Computed values

wz-GaN:Zn,Hf with 8.33% Zn and 8.33% Hf as percentages of all cation sites, (0001) growth plane, +2% biaxial strain, disorder represented by a single quasi-random Ga₄₀Zn₄Hf₄N₄₈ supercell by r2SCAN+rVV10 (remark: not checked against measurements) → electromechanical coupling kt² 6.1 %
solid Ti2(iPr-amd)2Cl6, molecular crystal, space group P21/c, 2 formula units per primitive cell by rev-vdW-DF2 (remark: this method missed its lab check on differences between like compounds; melting and decomposition are ignored; this method overstates metal-organics' vapor pressures, on average over tenfold; this functional's sublimation energies depend on the pseudopotentials) → log10 of the vapor pressure in Pa (25 °C) -2.9, log10 of the vapor pressure in Pa (75 °C) 0.1, log10 of the vapor pressure in Pa (125 °C) 2.3, log10 of the vapor pressure in Pa (175 °C) 4.0, sublimation temperature at a vapor pressure of 1 Torr 394 K
amorphous phase of TiSi₂O₆, reaction Si-O + H2O → Si-OH + H-O of one molecule with one Si-O bond, at one 1.66 Å bond chosen for a low-energy saddle point, where the Si under attack has 4 O neighbours and the leaving O has 1 Si and 1 Ti, its other bond lying at 142° to this one by r2SCAN+rVV10 (remark: barely checked against measurements; a learned potential made the glass; other bonds change too; probably about 0.2 eV too low, to judge by coupled cluster on molecules; the search is unsure in glasses with a metal) → activation barrier (from the molecule's lowest state beside the bond) 0.39 eV
hydroxylated m-HfO₂(001) with 7.6 bridging OH/nm², band of the bend of OH bonded to two Hf (the 3rd highest in wavenumber of 3 such; 4 modes per cell), 1.1 nm² per periodic cell by DFT-PBEsol (remark: not checked against measurements; less sure, as it couples to atoms that were held) → infrared intensity (per cell, field normal to the surface) 0.4 km/mol
clean (111) surface of aluminum, band of the C-O stretch of CO bonded to Ru (the lower in wavenumber of 2 such; one mode per cell) at the reacting site after the step Ru(dmbd)(CO)3 → Ru(dmbd)(CO)2* + CO* (dmbd = 2,3-dimethylbutadiene), 1.1 nm² per periodic cell by rev-vdW-DF2 (remark: such values missed their lab check in r2SCAN+rVV10; the product may have lower forms) → harmonic wavenumber 1903 cm-1
luzonite Ga₀.₇₅Al₀.₂₅As in P4̄3m, manganese replacing gallium, ordered alloy by hybrid DFT (HSE06) (remark: this method missed its lab check) → highest stable charge 0.00 e, lowest stable charge -1 e
RhSi in Pnma, freestanding 0.46 nm thick membrane with (010) surface orientation, made, number of atomic layers N = 3 by RPBE on rescaled r2SCAN geometries (remark: functionals differ widely on its moments) → largest atomic magnetic moment 0.13 μB, lowest atomic magnetic moment (negative if opposed to the largest) 0.00 μB, net sum of the atomic magnetic moments (per 12-atom cell) 0.54 μB
a single Zr adatom on W(110) by transition-state theory on PBEsol with r2SCAN+rVV10's prefactor (remark: the same calculation in r2SCAN+rVV10 missed its lab check on barriers) → rate per path of hopping in the easiest direction (25 °C) 53000 s⁻¹, rate per path of hopping in the easiest direction (100 °C) 1.7e+06 s⁻¹, rate per path of hopping in the easiest direction (250 °C) 9.3e+07 s⁻¹, rate per path of hopping in the easiest direction (400 °C) 8.4e+08 s⁻¹
amorphous In-Ga oxide (In:Ga = 1:2), H atom (neighbours Ga at 1.63 Å (which has 4 O), Ga at 1.95 Å (5 O); nearest O at 2.44 and 2.44 Å) at interstitial H (charge -1; as H on metal; nearest metals Ga at 1.6 Å, Ga at 2.0 Å, Ga at 2.9 Å, Ga at 3.0 Å and In at 3.1 Å) by LAK on r2SCAN geometries (remark: such values missed their lab check, which had only other elements; a learned potential made the glass; usually not the lowest form at this charge) → quadrupole coupling C_Q of ²H 0.070 MHz, field-gradient asymmetry η 0.17
beta-Ga2O3 in C2/m, Tc on Ga's site, charge +1, spin 3/2, on the Ga site with 6 O at a mean 2.00 Å, about Cs symmetry, nucleus: Ga with 4 O at 1.82 to 1.89 Å, 3.45 Å from the atom with the most spin, mean of 2 alike by hybrid DFT (HSE06) → quadrupole coupling eQVzz/h of ⁶⁹Ga 20.9 MHz, field-gradient asymmetry η 0.32, net spin on the atom (in its Voronoi cell) 0.003 electrons, net s spin on the atom (in its PAW sphere) 0.002 electrons, net p spin on the atom (in its PAW sphere) 0.002 electrons, net d spin on the atom (in its PAW sphere) 0.001 electrons
amorphous InGaO_x (In/Ga = 3/1), O atom (bonded to 1 In and 2 Ga; 3.60 Å from the defect) at an O vacancy (charge +2; the missing O was bonded to 2 In and 2 Ga; nearest metals Ga at 2.0 Å, Ga at 2.1 Å, In at 2.6 Å, In at 2.7 Å and In at 3.6 Å) by HSE06 on r2SCAN geometries (remark: such values missed their lab check; a learned potential made the glass) → quadrupole coupling C_Q of ¹⁷O 3.21 MHz
Ge(100)(2×1) with two H atoms per dimer (one on each Ge), etch step (*Ge)2(*GeH)Ge• + CF3I(g) → (*Ge)2(*GeH)GeI + CF3(g) (the dangling bond taking I from CF3I), A_cell = 1.28 nm² by RPBE//r2SCAN+rVV10 (remark: r2SCAN+rVV10 missed its lab check on barriers; no saddle was found; semilocal DFT tends to lower or remove radicals' barriers; the barrier from the intact adsorbed state is unknown) → overall barrier (largest rise from any state to a later one, desorption included) 0.00 eV